DFT results

| Crystal | Space group | Functional | Computed bandgap energy [eV] |
|---|---|---|---|
| orthorhombic perovskite SrTcO3 | No. 62 | HSE06 | 2.68 |
| BaTcO3 | Pm-3m | HSE06 | 2.79 |
| Fe4Al3Ge | No. 139 | r2SCAN | 0.00 |
| Mg4GeSiO8 | F-43m | G0W0 with spin-orbit coupling | 7.44 |